- GdAu₃O₆ in P6₃/mmc: r2SCAN meta-GGA computed energy gap 1.56 eV
- Zn₂GeSe₄ in I-42m: an optimally tuned hybrid with spin-orbit coupling computed energy gap 2.83 eV
- TiSn₃O₈ in Cmmm: DD-r2SCANH with spin-orbit coupling computed energy gap 4.50 eV
- HfOSe in P2₁3: HSE06 hybrid DFT computed energy gap 3.38 eV